Calculated properties

Calculations on monoclinic Ni<sub>6</sub>Si<sub>7</sub>Ge [Pm] with DFT-r2SCAN yield an average nearest-neighbor distance around Si (CN = 6) of 2.389 angstrom and an average nearest-neighbor distance around Ge (CN = 6) of 2.414 angstrom. With DFT-r2SCAN, we obtain for Hf3SiO8 [Immm] an average nearest-neighbor distance around Si (CN = 6) of 1.842 angstrom. Calculations on Sn2SiGeS4Se4 [P-1] with HSE06+D3 yield an average nearest-neighbor distance around Si (CN = 6) of 2.399 angstrom. With DFT-r2SCAN, we obtain for monoclinic cobalt monosilicide [C2/m] an average nearest-neighbor distance around Si (CN = 6) of 2.334 angstrom.